First-principles data

When MeNH2 adsorbed on hydroxylated anatase TiO2(001), with 4.7 terminal OH per nm² (undissociated, 0.78 molecules/nm²) is calculated with r2SCAN+rVV10 (remark: the real surface's reconstruction is left out; at best metastable, as a reacted form is lower in r2SCAN+rVV10), the surface deformation energy is 0.45 eV, the deformation energy of the adsorbate is 0.02 eV, the interaction energy of the strained adsorbate and surface in the distortion/interaction analysis is -1.56 eV and the non-local van der Waals contribution to the adsorption energy is -0.22 eV.

When Hf0.5Zr0.5O2 in the polar orthorhombic Pca2_1 structure with La replacing 6.25% and Si replacing 3.12% of the cations, charge-balanced by vacancies on 1.56% of the O sites (zero external stress, single Zr15Hf14La2SiO63 SQS cell, concerted ferroelectric switching by O migration across the cation layers via Pbcm) is calculated with r2SCAN+rVV10 (remark: includes an atom's hop to another site), the VTS per cation is 33.65 Å³ and the calculated bandgap (at the transition state) is 4.2 eV.

We ran a collision-limit estimate on ωB97M(2)//PBE0-D3(BJ) on the gas-phase reaction Hf(OMe)4(NH3) → Hf(OMe)4 + NH3 (remark: not checked against measurements) and found that its log10 of the upper limit to the high-pressure-limit rate constant (s⁻¹) at 200 °C is 9.9, its log10 of the upper limit to the high-pressure-limit rate constant (s⁻¹) at 300 °C is 10.9 and its log10 of the upper limit to the high-pressure-limit rate constant (s⁻¹) at 400 °C is 11.7.

When a C atom (in C4H8O; bonded to H, O and C, and to O of the surface) of reacted butanal (turned into C4H9O2 (with OH from the slab, on Si)) on (101)-oriented α-cristobalite SiO2 with a single-silanol surface concentration of 4.9 × 10¹⁴ cm⁻² (adsorbate coverage of 0.61 per nm²) is calculated with HSE06 ΔSCF on r2SCAN+rVV10 geometries (remark: not checked against measurements; other products may be lower), the core-level C 1s binding-energy shift (relative to C bonded to H, O and C in gaseous butanal) is -0.06 eV.

We ran RPBE//rev-vdW-DF2 on SiF3I(ads) → SiF3(ads) + I(ads) on Si-terminated IrSi(011) (axes b < a < c) and found that its ETS − E(gas-phase reactant) is 1.01 eV.

We ran ωB97M-V//ωB97X-D3(BJ) on the reaction CrO2Cl2(g) + e⁻ → CrO2Cl⁻(g) + Cl(g) (remark: not checked against measurements; unsure, as CCSD(T) disagrees; the double hybrid and the other functionals disagree) and found that its thermochemical onset at 0 K is -0.89 eV.

When the reaction WHF2(g) + e⁻ → WHF⁻(g) + F(g) is calculated with B2GP-PLYP-D3(BJ)//ωB97X-D3(BJ) (remark: not checked against measurements; a ground state's spin is unsure), the thermochemical onset at 0 K is 4.78 eV.

We ran transition-state theory on rev-vdW-DF2//r2SCAN+rVV10 on the reaction Ru(PhEt)(Et-chd) → Ru(PhEt)* + Et-chd* (Ru(PhEt)(Et-chd) = (1-ethyl-1,4-cyclohexadiene)(ethylbenzene)ruthenium) at a full inhibitor layer of butanal (bound by butanal → C4H7O* + ½ H2; 5.6 per nm²), less one molecule per cell, on bare TiN(100) surface (A = 1.78 nm², P = 10 Pa) (remark: not checked against measurements; a structure isn't fully relaxed; from a constrained structure, not a true saddle; the final products' energy is unknown; with estimated vibrations) and found that its log10 of the net rate per site in s⁻¹ at 150 °C, ignoring competing reactions is -57.5, its log10 of the net rate per site in s⁻¹ at 250 °C, ignoring competing reactions is -46.7 and its log10 of the net rate per site in s⁻¹ at 350 °C, ignoring competing reactions is -39.4.

We ran r2SCAN-D4/SMD//B3LYP-D4 on Si-O bond breaking by OH⁻(aq) in SiO2 modeled as a Si(OH)2F-OSiH3 cluster (microsolvated by 2 extra waters, 1 mol/L etchant, associative route) (remark: this method missed its lab check; the change with temperature is unreliable) and found that its log10 of the Eyring rate constant per bond (s⁻¹) at 80 °C and 1 M etchant is 4.8.

When Al on Zn's site with added H near the interface of amorphous HfO2 on amorphous InGaZn4O7 (2.3 Å into the amorphous InGaZn4O7 from interface 1) is calculated with DFT-r2SCAN (remark: one site in one model; not checked against measurements), the binding energy (positive if bound) relative to interstitial H 5.8 Å into the amorphous InGaZn4O7, Fermi level at the VBM of amorphous InGaZn4O7 is 0.18 eV, the E_bind (> 0 if bound) relative to interstitial H 5.8 Å into amorphous InGaZn4O7, EF at mid-gap (a-InGaZn4O7) is 0.18 eV and the binding energy (positive if bound) relative to interstitial H 5.8 Å into the amorphous InGaZn4O7, Fermi level at the CBM of amorphous InGaZn4O7 is 0.18 eV.

We ran r2SCAN on r2SCAN+rVV10 geometries on reacted SF6 (split into S (on Mo) and 6 × F (on Mo)) on clean (110) surface of molybdenum (adsorbate coverage of 0.89 per nm²) (remark: other products may be lower) and found that its WF after adsorption is 4.88 eV.

When trisilylamine adsorbed on Ge(100)-(2×1), with one H on each dimer atom (coverage 0.78 per nm², intact) is calculated with RPBE-D3//r2SCAN+rVV10 (remark: not checked against measurements), the adsorbate binding energy Eb (more negative = stronger binding) is -0.41 eV.

When the reaction GaCl3(py)* + pyridine(g) → GaCl3(py)2* (py = pyridine) at a top Ga atom (originally bonded to 3 O) on Ga2O3(010) (β phase, bare surface) (surface unit cell of 1.37 nm²) is calculated with ωB97M-V//r2SCAN+rVV10 (remark: not checked against measurements; a state may be metastable; crowded by its periodic images; the surface is metastable, as it has a lower form), the energy change on ligand uptake is -0.61 eV.

When crystalline Ru(C6H4F3S)(C5H5) (molecular crystal, space group P-1, Z = 2 in the primitive cell) is calculated with rev-vdW-DF2 (remark: this method missed its lab check on differences between like compounds; melting and decomposition are ignored; this method overstates metal-organics' vapor pressures, on average over tenfold; this functional's sublimation energies depend on the pseudopotentials), the log10 vapour pressure (Pa) at 25 °C is 0.1, the log10 vapour pressure (Pa) at 75 °C is 2.4, the log10 vapour pressure (Pa) at 125 °C is 4.1 and the temperature at which the vapour pressure of the solid reaches 1 Torr is 341 K.

When oxygen vacancy (V_O) close to the interface between amorphous Al2O3 and amorphous InGaZn4O7 (0.2 Å into the amorphous InGaZn4O7 from interface 2, total charge +1, reaction: H in the O vacancy → the vacancy + H on a nearby anion) is calculated with DFT-r2SCAN (remark: one path at one site in one model; may include a change elsewhere in the stack; not checked against measurements), the barrier for the forward reaction is 1.45 eV.

We ran DFT-HSE06 on a Ti substitutional on Hf in ZrHfO4 (No. 7) (polar orthorhombic phase, Hf and Zr in alternate (001) planes, charge +2, spin 1, about C1 symmetry, nucleus: Ti with 7 O at 1.90 to 2.21 Å, part of the defect, 2.21 Å from the atom with the most spin) (remark: not checked against measurements; a lower, rearranged state exists) and found that its e²qQ/h of ⁴⁷Ti is 31.9 MHz and its ηQ is 0.14.

We ran DFT-PBEsol on wurtzite GaN in which Be replaces 6.25% of the cations and 2.08% of the N sites are left vacant for charge compensation (σ = 0, Ga45Be3N47 SQS (one configuration), homogeneous P reversal, wurtzite → h-BN-like → inverted wurtzite) (remark: the same calculation in r2SCAN+rVV10 missed its lab check; real films switch at far lower fields) and found that its ideal coercive field from the steepest point of the switching energy profile, forward is 39.7 MV/cm and its backward-switching intrinsic Ec, from the steepest gradient of the energy–polarization path is 38.8 MV/cm.

When the reaction Mo(NtBu)2(NMe2)2 → Mo(NtBu)(NMe2)2* + NtBu* (Mo(NtBu)2(NMe2)2 = bis(tert-butylimido)bis(dimethylamido)molybdenum) at a full inhibitor layer of 3-hexyne (bound by hexyne → C6H9* + ½ H2; 3.4 per nm²), less one molecule per cell, on bare tungsten(110) (1.48 nm² surface unit cell) is calculated with rev-vdW-DF2//r2SCAN+rVV10 (remark: not checked against measurements; from a constrained structure, not a true saddle), the ΔE‡ relative to the separated reactants is 4.32 eV, the surface reaction barrier starting from the adsorbed state is 5.10 eV and the ΔETS = ETS(with inhibitor) − ETS(without inhibitor), best site on each surface is 8.78 eV.

When gaseous Si(NH2)(NMe2) (name: amido(dimethylamido)silicon) is calculated with binary-encounter-Bethe (BEB) theory on Hartree-Fock orbitals with an ωB97M-V threshold (remark: not checked against measurements), the peak total electron-impact ionisation cross-section is 13.5 Å² and the E(σ_max) for electron-impact ionization is 72 eV.

We ran r2SCAN+rVV10 on the reaction ZrCl4 → ZrCl3* + Cl* (dissociative adsorption) on bare monoclinic HfO2(-111) (1.31 nm² cell) and found that its d(Zr–O) at the TS (bond formed) is 1.94 Å, its d(Cl–Hf) at the TS (bond formed) is 2.59 Å, its TS bond length of the Zr–Cl bond that is cleaved is 3.48 Å and its lower bound on ν‡ (imaginary mode, absolute value) is 90 1/cm.

When the aqueous half-reaction [Sn(HPO4)(OH)4(H2O)]²⁻ + 2 H⁺ + 2 e⁻ ⇌ [Sn(HPO4)(OH)2]²⁻ + 3 H2O (ligand, in any protonation state: phosphate) is calculated with PBE0-D3(BJ)/SMD//B3LYP-D4 with no outer waters (remark: the same calculation in ωB97M-V/SMD missed its lab check; the method's mean absolute error on like measurements is 0.38 V), the standard electrode potential vs SHE is 0.23 V.

We ran r2SCAN+rVV10//rev-vdW-DF2 on the reaction CH2NH2* → CHNH2* + H* on Si-terminated PtSi(011) (axes b < a < c) (remark: not checked against measurements) and found that its reaction energy for separately adsorbed reactants and products is 0.10 eV.

When a-InGaZnO (In:Ga:Zn = 2:1:3) with one O atom replaced by N (O site originally coordinated by two Zn (1.88, 1.92 Å) and one In (2.04 Å), Fermi level at the CBM, referenced to ½N2 and ½O2) is calculated with HSE06 (relaxed in HSE06) (remark: a learned potential made the glass; not checked against measurements, and a related check on crystals missed; one site in one model; includes a lasting rearrangement of the glass), the energy of formation for charge state +1 is 4.34 eV.

We ran r2SCAN+rVV10 + transition-state theory with a kT/h prefactor on a Si dangling bond (backed by two O and one Si) near the interface of SiO2 on Si(001) (model 2) (0.9 Å into the amorphous SiO2 from interface 1, total charge 0, reaction: Si• + HCl → Si-Cl + H) (remark: one path at one site in one model; a route with other bond changes is lower; not checked against measurements) and found that its order of magnitude, log10(k/s⁻¹), of the forward rate with zero-point vibrational energy correction at 125 °C is 7.3, its order of magnitude, log10(k/s⁻¹), of the forward rate with zero-point vibrational energy correction at 400 °C is 9.8, its log10(k_reverse [s⁻¹]) at 125 °C, incl. ZPE is 7.6 and its log10(k_reverse [s⁻¹]) at 400 °C, incl. ZPE is 10.0.